tetragonal Ti2CrIr (No. 123)
functional: r2SCAN
shortest Ti–Cr bond length: 2.63 Å
shortest Ti–Ir bond length: 2.68 Å

NbPdAl (I4mm)
functional: r2SCAN
shortest Pd–Al bond length: 2.58 Å
shortest Nb–Al bond length: 2.81 Å

HNO$_3$ (P2$_1$/c)
functional: r2SCAN+rVV10
shortest H–O bond length: 1.01 Å
shortest N–O bond length: 1.21 Å

Hf$_3$P (P4$_2$/n)
functional: r2SCAN
shortest Hf–P bond length: 2.66 Å

ZnPtPdBa (R3m)
functional: r2SCAN
shortest Pt–Zn bond length: 2.60 Å
shortest Pd–Zn bond length: 2.63 Å
shortest Ba–Pd bond length: 3.17 Å

TaVCo (Imma)
functional: r2SCAN
V–V nearest-neighbor distance: 2.40 Å
shortest V–Co bond length: 2.44 Å
shortest Ta–V bond length: 2.83 Å

Fe2PtGa (F-43m)
functional: r2SCAN
Fe–Fe nearest-neighbor distance: 2.58 Å
shortest Fe–Pt bond length: 2.58 Å
shortest Pt–Ga bond length: 2.58 Å

Mn3Fe2 (R-3m)
functional: r2SCAN
shortest Mn–Fe bond length: 2.63 Å

Mo$_3$SCl$_7$ (Cm)
functional: r2SCAN+U+rVV10
shortest Mo–S bond length: 2.46 Å
shortest Mo–Cl bond length: 2.47 Å

C14 ScFe2 (P63/mmc)
functional: r2SCAN
Fe–Fe nearest-neighbor distance: 2.49 Å
shortest Sc–Fe bond length: 2.92 Å

Np$_2$BaCsO$_7$ (P4/mmm)
functional: r2SCAN
shortest Np–O bond length: 1.86 Å
shortest Ba–O bond length: 2.88 Å
shortest Cs–O bond length: 3.38 Å

Ca2Au4Zn3Ge (P-4m2)
functional: r2SCAN
shortest Au–Zn bond length: 2.49 Å
shortest Au–Ge bond length: 2.60 Å
shortest Ca–Au bond length: 3.33 Å